DFT results

With HISS, we obtain for Sr(K) in K2HfTaO6 in Fm-3m (1 of 8 replaced) an average DOS within approximately ±0.4 eV of the Fermi level of 0.334 states/eV per atom.
With BEEF-vdW, we obtain for v(La)⁰ in La2Cu3MnGe4 in P-4m2 (supercell size: 30 atoms) an average DOS within approximately ±0.4 eV of the Fermi level of 0.452 states/eV per atom, a spin polarization near E_F of 8.29 %, a net μ_spin per cell of 10.53 μ_B and a largest local spin magnetic moment μ_spin of 3.491 μ_B.
With TASK, we obtain for CoNi in P-6m2 an average DOS within approximately ±0.4 eV of the Fermi level of 0.883 states/eV per atom, a spin polarization near E_F of -74.04 % and a largest local spin magnetic moment μ_spin of 1.907 μ_B. When CoNi (Fm-3m) is measured, the ordered moment is 1.8 μB (for Co, neutron diffraction).
Calculations on Pb2CdSnTe4 in P4/mmm with DFT (LDA) (remark: doubtful) yield an average DOS within approximately ±0.4 eV of the Fermi level of 0.220 states/eV per atom.